Computed values

formula & space group & case & measured & method & remark & result \\
\hline
rhodium antimonide Rh$_{2}$Sb & Fm-3m & - & - & a learned potential, which relaxed it where DFT didn't & - & volume, as a learned potential alone relaxes it 17.69 Å³ per atom; formation energy, as a learned potential alone relaxes it -0.352 eV per atom; energy above rivals, as a learned potential alone relaxes it 88 meV per atom \\
thallium telluride TlTe$_{2}$ & P-3m1 & - & - & PBEsol & - & density 8.31 g/cm³; states at Fermi level 0.61 per eV per atom \\
Cs$_{2}$O (cesium oxide) & Pbcn & - & Cs2O (CdI2 type): cohesive energy 173 kcal/mol; Cs2O (hexagonal, R-3m): density 4.65 g/cm³ (298 K) & r2SCAN+rVV10 & - & density 5.12 g/cm³; energy above competing phases 52 meV/atom; cohesive energy 2.61 eV/atom \\
Ca(IO$_{3}$)(OH) & P1 & - & - & r2SCAN, static, by perturbation theory & - & powder's static d 4.58 pm/V; largest static d for like polarisations 7.97 pm/V \\
rhombohedral CaC$_{6}$ & - & - & - & PBEsol & - & coherence length without defects 59 nm; product of λ and the phonons' mean square energy 4109 meV²; spread of the superconducting gap over the Fermi surface 64 %; London penetration depth without defects 44 nm; logarithmic mean energy of the phonons that couple 29.4 meV \\
bismuth tin selenide Bi$_{2}$SnSe$_{4}$ & R3m & - & - & r2SCAN+rVV10 & - & magnetic moment 0.0 μB/atom \\
rubidium yttrium copper sulfide RbY$_{2}$CuS$_{4}$ & Cmcm & - & - & r2SCAN & - & volume 23 Å³/atom \\
Ba-Ag-Sn compound BaAg$_{2}$Sn$_{2}$ & I4/mmm & - & - & r2SCAN & - & formation energy -0.4 eV/atom \\
Cs$_{3}$SbSe$_{4}$ & R3c & - & - & r2SCAN+rVV10 & - & energy above competing phases 29 meV/atom \\
TlCuTe & Pnma & - & - & HSE06 & - & theoretical least direct gap 1.29 eV \\
Sc$_{2}$ON & R-3m & element: Sc & - & PBEsol, harmonic & - & root-mean-square displacement of Sc along one axis at 298 K by PBEsol 0.056 Å \\
Li-Mg-In compound LiMg$_{2}$In$_{2}$ & Cmcm & - & - & r2SCAN & - & width of the hyperbolic range of photon energy 0.00 eV; chroma C* 0.00; lightness L* 92; redness a* 0.00; yellowness b* 0.00; least plasma energy over polarisations 4.03 eV \\
LiSiBO$_{4}$ & I-4 & - & - & r2SCAN & - & density 2.78 g/cm³; cohesive energy 6.11 eV/atom \\
actinium iridium iodide Ac$_{2}$Ir$_{2}$I & P6$_{3}$/mmc & - & - & phonons alone in r2SCAN, at 300 K & - & mean free path of electrons at 300 K in r2SCAN 2.2 nm \\
radium tin phosphide RaSn$_{2}$P$_{2}$ & Pnma & - & - & r2SCAN & - & magnetic moment 0.0 μB/atom \\
sodium copper phosphide NaCuP & P6$_{3}$/mmc & - & - & r2SCAN & the magnetic order is undecided & largest atomic moment 0.07 μB; magnetisation 0.04 T; size of the spin polarisation at Fermi level 2 % \\